NbV2 (Fd-3m, #227)
functional: DFT-r2SCAN
lattice constant a: 7.126 Å
density: 7.150 g/cm³
mean distance to the nearest neighbour: 2.664 Å

Ti3CuZn2 (P4/mmm)
functional: DFT-r2SCAN
lattice constant a: 2.793 Å
lattice constant c: 11.52 Å
density: 6.245 g/cm³
mean distance to the nearest neighbour: 2.740 Å

Ag2Al (Cm, #8)
functional: DFT-r2SCAN
lattice constant a: 10.41 Å
lattice constant b: 2.937 Å
lattice constant c: 6.691 Å
density: 8.101 g/cm³
mean distance to the nearest neighbour: 2.749 Å
β of the conventional cell: 103.3 °
measured: Ag2Al (Mg type (hP2), P63/mmc): density 8.12 g/cm³

SiGe3 (R3m, #160), (0001) in-plane biaxial strain of -3%
functional: DFT-r2SCAN
lattice constant a: 3.847 Å
lattice constant c: 39.28 Å
density: 4.868 g/cm³
mean distance to the nearest neighbour: 2.380 Å
shortest distance from Ge to its first shell of neighbours: 2.368 Å
longest distance from Ge to its first shell of neighbours: 2.449 Å